Computed values

HISS predicts that F-doped amorphous Ga-Zn-O (one F_O, Ga:Zn = 1:2) (threefold O site in the pristine host, with Ga at 1.77 Å and Zn at 1.90 and 1.96 Å) (remark: a learned potential made the glass; not checked against measurements; one site in one model) has a Fermi level, counted upwards from the conduction band minimum, at which the ion takes two electrons and parts into a neutral O vacancy and a distant ion (charge +1) of -0.32 eV. DD-PBE0 predicts that Cl on O's site in amorphous Ga-Zn oxide (Ga:Zn = 1:1) (mean over sites) (remark: a learned potential made the glass; not checked against measurements) has a Fermi level, counted upwards from the conduction band minimum, at which the ion takes two electrons and parts into a neutral O vacancy and a distant ion (charge +1) of -0.46 eV. DFT (r2SCAN) predicts that a substitutional fluorine impurity (F_O) in low-density (4.75 g cm⁻³) amorphous InGaZnO4 (on a host O site, original nearest neighbours Ga (1.86 Å), Ga (1.89 Å) and In (2.23 Å)) (remark: a learned potential made the glass; not checked against measurements; one site in one model) has a Fermi level, counted upwards from the conduction band minimum, at which the ion takes two electrons and parts into a neutral O vacancy and a distant ion (charge +1) of 0.68 eV. HISS gives F-doped amorphous In-Ga-O (one F_O, In:Ga = 1:2) (threefold O site in the pristine host, with Ga at 1.84 Å and In at 2.11 and 2.19 Å) (remark: a learned potential made the glass; not checked against measurements; one site in one model) a Fermi level, counted upwards from the conduction band minimum, at which the ion takes two electrons and parts into a neutral O vacancy and a distant ion (charge +1) of 0.01 eV.